DFT results

With ωB97M-V//ωB97X-D3(BJ), we obtain for the gas-phase dissociation Hf(vinyl)Cl3⁻ → Hf(vinyl)Cl2⁻ + Cl (remark: not checked against measurements) a fragmentation energy at 0 K of 4.93 eV.